Calculated properties

crystal, space group, functional, remark, elastic Debye temperature [K], observed
marcasite-type FeSe2, Pnnm, DFT-PBEsol, -, 486.3, "Debye temperature 366 K (calorimetric, near 0 K, from T^3 law)"
YGaO3, "P3m1, #156", RPBE, doubtful: it relaxed to a cell whose proportions differ from the given one's by over 8%, 313.3, -
Na2HCl, R-3m, DFT (LDA), -, 355.8, -
WN, "P6_3/mmc, #194", DFT-PBEsol, -, 421.4, -
SnGe8Si, "Cm, #8", DFT-PBEsol, doubtful, 339.2, -
monoclinic NiP2, -, DFT-PBE, -, 523.8, -
Ge3SSeTe, "P3m1, #156", DFT-PBEsol, -, 267.8, -
InGa2B2As5, "I-4m2, #119", DFT-PBEsol, -, 372.2, -